Calculated properties

Calculations on monolayer WS2 on a polar monolayer of α-In2Se3-type Al2Se3 (2×2 on √3×√3 cells, rotated by 30°, the polar layer strained to fit, the polar layer's dipole towards WS2, which lies on its fourfold side) with rev-vdW-DF2 (remark: not checked against measurements) yield a conduction band minimum of WS2 relative to the vacuum level below the polar layer of -5.750 eV.